According to r²SCAN on HSE06 geometries, the B–C complex (B_Si–C_i) in Si (charge 0, spin 1/2, about C2v symmetry, nucleus: Si with 1 C at 1.87 Å and 3 Si at 2.34 to 2.44 Å, 1.87 Å from the atom with the most spin, mean of 2 alike) (remark: the isotropic part lacks core polarization) has a ²⁹Si a_iso of 29.0 MHz and an A_dip(²⁹Si) (A∥ = A_iso + 2A_dip) of 0.63 MHz.
At the binary-encounter-Bethe (BEB) theory on Hartree-Fock orbitals with an ωB97M-V threshold level, gaseous Fe(CO)3(NMe3) (name: tricarbonyl(trimethylamine)iron) (remark: not checked against measurements; Hartree-Fock's electronic state may differ from DFT's) shows a total electron impact ionisation cross-section at 8 eV of 0.332 Å², a total electron impact ionisation cross-section at 10 eV of 0.913 Å², a total electron impact ionisation cross-section at 12 eV of 1.41 Å², a total electron impact ionisation cross-section at 15 eV of 2.23 Å², a total electron impact ionisation cross-section at 20 eV of 5.32 Å² and a total electron impact ionisation cross-section at 30 eV of 11.7 Å².